| formula | case | theory | remark | result |
|---|---|---|---|---|
| elementary step CH3OH* → CH3* + OH* on Ir(111) at an Cl precoverage of 7.8 nm⁻² | 1.03 nm² of surface per periodic cell | rev-vdW-DF2 | this method missed its lab check on clean surfaces' barriers; the layer rearranges into a higher form than its reference, and a lower one may exist; the search may have missed a lower arrangement of the layer; a lower path, on which other bonds change too, may exist | activation energy from the adsorbed reactant 2.65 eV; E_a of the reverse step, with the products adsorbed apart as the reference 2.02 eV |
| reaction HF* → F* + H* on Si-terminated PtSi(011) (axes b < a < c) precovered with 5.7 F per nm² | 1.58 nm² of surface per periodic cell | r2SCAN+rVV10//rev-vdW-DF2 | the same calculation in rev-vdW-DF2 missed its lab check on clean surfaces' barriers; the surface itself rearranges; the layer rearranges into a lower form than its reference; counts from the reactant's rearranged layer; the top may be too high, as its layer is in a higher form than the reactant's | activation energy from the adsorbed reactant 1.29 eV |